DFT results

Hf2Rh2Au in P4/mbm, (100) surface, film thickness 7.4 Å by HLE17 => work function φ 4.36 eV
B2 ScIr in Pm-3m, (110) surface, film thickness 11.3 Å by HSE (remark: doubtful) => work function φ 4.22 eV
BaPtGa2 in R-3m, (11-20) surface, 6.4 Å film by GGA-PBEsol => work function φ 3.39 eV
Ta4Ir5Zn in P4/mmm, (110) surface, film thickness 8.1 Å by r²SCAN => work function φ 4.59 eV
Hf2InC in R3m, (11-20) surface, film thickness 9.8 Å by vdW-DF => work function φ 3.02 eV
MgPt2In in I4/mmm, (100) surface, 6.2 Å film by GGA-PBEsol => work function φ 4.22 eV
Nb2IrPd, (110) slab, approx. thickness 8 Å, Ti instead of the outermost Nb by vdW-DF2 => work function φ 3.85 eV
MnPtF6 in R-3, (10-10) surface, film thickness 7.6 Å by GGA-PBEsol (remark: not the ground state) => work function φ 6.98 eV
Ba2CuN2 in I4/mmm, (100) surface, film thickness 4.0 Å by GGA-PBEsol => work function φ 1.71 eV
La3IrAu in Cmcm, (110) surface, 11.9 Å film by HSEsol => work function φ 2.84 eV
Fe2CoNi3 in P-3m1, (11-20) surface, film thickness 3.7 Å by PBEsol+SOC => work function φ 4.46 eV
Co3Al4 in R-3m, (10-11) surface, 10.2 Å film by r2SCAN+rVV10 => work function φ 4.14 eV
Zr2PdSi2 in Immm, (100) surface, 7.6 Å film by r²SCAN => work function φ 3.84 eV
BaSi2 in C2/m, (010) surface, film thickness 4.2 Å by r²SCAN => work function φ 3.89 eV
rock-salt AmP, (001) surface, film thickness 16.8 Å by GGA-PBEsol => work function φ 3.72 eV
Mg3Pd in P63/mmc, (11-20) surface, film thickness 6.9 Å by LDA => work function φ 4.00 eV
Mg3Ga in Pm-3m, (311) surface, film thickness 11.7 Å by HISS => work function φ 3.67 eV
CN in Pnnm, (010) surface, 15.8 Å film by LDA (remark: doubtful) => work function φ 4.57 eV
Sc3Se in Cmcm, (001) surface, film thickness 8.5 Å by r2SCAN+D3(BJ)-ATM+SOC => work function φ 3.14 eV
CaLaZn in I4mm, (100) surface, film thickness 5.4 Å by HSE => work function φ 3.23 eV
BaAu2SnSb in I-4m2, (100) surface, film thickness 4.7 Å by r²SCAN => work function φ 3.51 eV
Pd2P in Fm-3m, (311) surface, 8.5 Å film by HSE => work function φ 4.85 eV
LiZrPtGa in F-43m, (110) surface, film thickness 8.9 Å by r²SCAN => work function φ 3.11 eV
Rb2PdSSe in Imm2, (100) surface, film thickness 5.6 Å by GGA-PBEsol (remark: doubtful) => work function φ 2.97 eV
Ti3Mo3Ge2Si in P-62m, (10-10) surface, film thickness 12.0 Å by GGA-PBEsol => work function φ 4.26 eV
Ag2Cu2In in R-3m, (10-11) surface, film thickness 7.5 Å by r2SCAN+D3(BJ)-ATM => work function φ 4.07 eV
LaPd2Sn2 in C2/m, (010) surface, film thickness 3.4 Å by r²SCAN => work function φ 4.00 eV
HfCrN in P4/nmm, (100) surface, film thickness 6.2 Å by r²SCAN (remark: doubtful) => work function φ 3.79 eV
Ir3B2 in Fdd2, (010) surface, 12.0 Å film by r²SCAN => work function φ 5.17 eV
Ba2Pt6GeAs in R-3m, (10-10) surface, film thickness 7.7 Å by GGA-PBEsol => work function φ 4.12 eV
RhAuCuZn in F-43m, (110) surface, film thickness 4.3 Å by GGA-PBEsol => work function φ 4.93 eV
SrRh2As2 in I4/mmm, (101) surface, 11.4 Å film by HISS => work function φ 4.41 eV